r2SCAN on HSE06 geometries gives the Be_Si defect in Si (charge -1, spin 1/2, about C3v symmetry, nucleus: Si with 4 Si at 2.36 to 2.37 Å, 3.93 Å from the atom with the most spin, mean of 3 alike) (remark: probably depends on the cell's size) a Voronoi spin population of the atom of 0.025 electrons.